Simulation summary

crystal, space group, system, functional, result
monoclinic ScSb3Se4Te2, Cm, -, r2SCAN+D3(BJ), "a 19.73 Å; b-axis length 4.046 Å; unit cell dimension c 7.098 Å; crystallographic density Dx 5.788 g/cm^3; nearest-neighbor distance averaged over all atoms 2.798 Å; ∠(a, c) of the conventional cell 96.50 deg"
NbCo2, P63/mmc, -, PBEsol, a 4.712 Å; unit cell dimension c 7.651 Å; crystallographic density Dx 9.517 g/cm^3; nearest-neighbor distance averaged over all atoms 2.475 Å; separation of the closest pair of atoms 2.333 Å
Ag8Cu, P-31m, -, r2SCAN, a 4.967 Å; unit cell dimension c 7.031 Å; crystallographic density Dx 10.24 g/cm^3; nearest-neighbor distance averaged over all atoms 2.836 Å; separation of the closest pair of atoms 2.832 Å
trigonal Pd4Cu3Al2, P-3m1, -, r2SCAN, a 4.196 Å; unit cell dimension c 7.893 Å; crystallographic density Dx 9.249 g/cm^3; nearest-neighbor distance averaged over all atoms 2.539 Å; separation of the closest pair of atoms 2.504 Å
trigonal Ru3Rh2Co7, P3m1, "Pt_Rh (site 2 of 2), doped with 25% platinum", PBEsol, a 2.606 Å; unit cell dimension c 24.30 Å; mean dopant–neighbour distance over the 12 closest atoms 2.624 Å; relative change in volume per atom 0.701 %
CsK2Br3, P-3m1, -, r2SCAN, a 4.812 Å; unit cell dimension c 11.96 Å; crystallographic density Dx 3.120 g/cm^3; nearest-neighbor distance averaged over all atoms 3.378 Å; mean Cs–neighbor distance (6 nearest neighbors) 3.603 Å
hexagonal Ti2Sn, P63/mmc, "Sb_Sn, doped with 6.25% antimony", r2SCAN, a 4.731 Å; unit cell dimension c 5.614 Å; mean dopant–neighbour distance over the 11 closest atoms 2.923 Å; relative change in volume per atom -0.062 %
monoclinic BaGe3Se4, Pm, -, HSE06, a 4.565 Å; b-axis length 4.020 Å; unit cell dimension c 11.61 Å